We ran DFT (r2SCAN) on Hf$_8$Ir$_2$AgAu (No. 139) and found that its atomic volume is 19.6 Å³ per atom.